Calculated properties

GeH$_2$RhY in P6$_3$/mmc, #194 by DFT-r2SCAN -> minimum over directions of the r2SCAN phonon-limited resistivity ρ at 300 K 34.51 μΩ-cm
LiMg4In in Amm2 by DFT-r2SCAN -> minimum over directions of the r2SCAN phonon-limited resistivity ρ at 300 K 6.52 μΩ-cm, resistivity ratio of the least conductive to the most conductive direction at the r2SCAN level 1.43, ρ$_{ph}$(77 K) from Ziman's formula with r2SCAN 1.19 μΩ-cm, temperature coefficient of resistivity (TCR) due to electron-phonon scattering at 300 K, calculated with r2SCAN 0.37 % per K, τ$_{Drude}$ (300 K, r2SCAN) 15.1 fs, r2SCAN plasma frequency 6.55 eV
TiP-type AsZr by DFT-r2SCAN -> minimum over directions of the r2SCAN phonon-limited resistivity ρ at 300 K 32.29 μΩ-cm, resistivity ratio of the least conductive to the most conductive direction at the r2SCAN level 1.61, ρ$_{ph}$(77 K) from Ziman's formula with r2SCAN 5.30 μΩ-cm, temperature coefficient of resistivity (TCR) due to electron-phonon scattering at 300 K, calculated with r2SCAN 0.37 % per K, τ$_{Drude}$ (300 K, r2SCAN) 15.2 fs, r2SCAN plasma frequency 2.95 eV
Heusler LuCu2In in Fm-3m by DFT-r2SCAN -> minimum over directions of the r2SCAN phonon-limited resistivity ρ at 300 K 14.04 μΩ-cm, resistivity ratio of the least conductive to the most conductive direction at the r2SCAN level 1, ρ$_{ph}$(77 K) from Ziman's formula with r2SCAN 2.78 μΩ-cm, temperature coefficient of resistivity (TCR) due to electron-phonon scattering at 300 K, calculated with r2SCAN 0.347 % per K, τ$_{Drude}$ (300 K, r2SCAN) 12.3 fs, r2SCAN plasma frequency 5.32 eV
titanium tin oxide Ti$_5$Sn$_3$O in P6$_3$/mcm, #193 by DFT-r2SCAN -> minimum over directions of the r2SCAN phonon-limited resistivity ρ at 300 K 39.11 μΩ-cm, resistivity ratio of the least conductive to the most conductive direction at the r2SCAN level 4.23, ρ$_{ph}$(77 K) from Ziman's formula with r2SCAN 10.64 μΩ-cm, temperature coefficient of resistivity (TCR) due to electron-phonon scattering at 300 K, calculated with r2SCAN 0.378 % per K, τ$_{Drude}$ (300 K, r2SCAN) 11.0 fs, r2SCAN plasma frequency 2.36 eV
intermetallic LaZn$_2$Al$_2$ in I4/mmm, #139 by DFT-r2SCAN -> minimum over directions of the r2SCAN phonon-limited resistivity ρ at 300 K 11.56 μΩ-cm, resistivity ratio of the least conductive to the most conductive direction at the r2SCAN level 1.99, ρ$_{ph}$(77 K) from Ziman's formula with r2SCAN 2.15 μΩ-cm, temperature coefficient of resistivity (TCR) due to electron-phonon scattering at 300 K, calculated with r2SCAN 0.366 % per K, τ$_{Drude}$ (300 K, r2SCAN) 15.3 fs, r2SCAN plasma frequency 4.81 eV
niobium beryllium boride NbBeB in P6$_3$/mmc, #194 by DFT-r2SCAN -> minimum over directions of the r2SCAN phonon-limited resistivity ρ at 300 K 10.89 μΩ-cm, resistivity ratio of the least conductive to the most conductive direction at the r2SCAN level 1.04, ρ$_{ph}$(77 K) from Ziman's formula with r2SCAN 0.76 μΩ-cm, temperature coefficient of resistivity (TCR) due to electron-phonon scattering at 300 K, calculated with r2SCAN 0.482 % per K, τ$_{Drude}$ (300 K, r2SCAN) 51.1 fs, r2SCAN plasma frequency 2.93 eV
TiP-type PZr by DFT-r2SCAN -> minimum over directions of the r2SCAN phonon-limited resistivity ρ at 300 K 25.45 μΩ-cm
intermetallic TiTaAl$_6$ in P4/mmm, #123 by DFT-r2SCAN -> minimum over directions of the r2SCAN phonon-limited resistivity ρ at 300 K 14.99 μΩ-cm, resistivity ratio of the least conductive to the most conductive direction at the r2SCAN level 1.23, ρ$_{ph}$(77 K) from Ziman's formula with r2SCAN 1.30 μΩ-cm, temperature coefficient of resistivity (TCR) due to electron-phonon scattering at 300 K, calculated with r2SCAN 0.414 % per K, τ$_{Drude}$ (300 K, r2SCAN) 35.7 fs, r2SCAN plasma frequency 2.93 eV
zirconium indium hydride Zr$_2$InH$_2$ in I4/mmm, #139 by DFT-r2SCAN -> minimum over directions of the r2SCAN phonon-limited resistivity ρ at 300 K 38.83 μΩ-cm, resistivity ratio of the least conductive to the most conductive direction at the r2SCAN level 2.76, ρ$_{ph}$(77 K) from Ziman's formula with r2SCAN 7.78 μΩ-cm, temperature coefficient of resistivity (TCR) due to electron-phonon scattering at 300 K, calculated with r2SCAN 0.368 % per K, electron mean free time in the Drude model at 300 K 9.9 fs, r2SCAN plasma frequency 3.17 eV
intermetallic MgIr$_4$Al$_3$ in I4/mmm, #139 by DFT-r2SCAN -> minimum over directions of the r2SCAN phonon-limited resistivity ρ at 300 K 1.57 μΩ-cm
intermetallic YPd$_2$Be$_5$ in P$\bar{6}$m2, #187 by DFT-r2SCAN -> minimum over directions of the r2SCAN phonon-limited resistivity ρ at 300 K 25.85 μΩ-cm, resistivity ratio of the least conductive to the most conductive direction at the r2SCAN level 1.11, ρ$_{ph}$(77 K) from Ziman's formula with r2SCAN 3.30 μΩ-cm, temperature coefficient of resistivity (TCR) due to electron-phonon scattering at 300 K, calculated with r2SCAN 0.426 % per K, τ$_{Drude}$ (300 K, r2SCAN) 10.5 fs, r2SCAN plasma frequency 4.10 eV